## MgZrBi$_{2}$ [#166]
DFT (PBEsol) results
unit-cell parameter a: 4.127 angstrom
unit-cell parameter c: 21.77 angstrom
density ρ: 8.277 g/cm3
mean distance to the closest neighbouring atom: 2.990 angstrom